Calculated properties

MACE-MPA-0 (machine-learned potential) predicts that W2MoN3 [P-6m2] (uniaxially strained by -2% along [1-100]) has an atomic volume of 9.8 A^3/atom.
DFT (LDA) predicts that P2WO6 [Cmce] has an atomic volume of 13.4 A^3/atom.